Formula	Symmetry	Case	Method	Remark	Highest phonon wavenumber at q = 0 (without LO–TO splitting) [cm-1]
filled beta-cristobalite-type CsTaN2	Fd-3m	-	HSE	without LO-TO splitting	1137
NdCuP2	I-4m2	-	PET-OMat-S (machine-learned potential)	without LO-TO splitting	393
MgHg3Se2Te2	P3m1	pressurized to 8 GPa	r²SCAN	without LO-TO splitting	320
B19 MoRh	Pmma	+3% shear strain between [100] and [001]	r²SCAN	without LO-TO splitting	229
NbWMoSi6	Fmm2	-	PET-MAD-S 1.6 (machine-learned potential)	without LO-TO splitting	410
HfTa2NbC4	P4/mmm	-	SevenNet-l3i5 (machine-learned potential)	without LO-TO splitting	657
Hf5Cd	P4/mmm	-	SevenNet-l3i5 (machine-learned potential)	without LO-TO splitting	128
YZrF6	Fm-3m	+1% uniaxial strain along [110]	GGA-PBEsol	without LO-TO splitting	534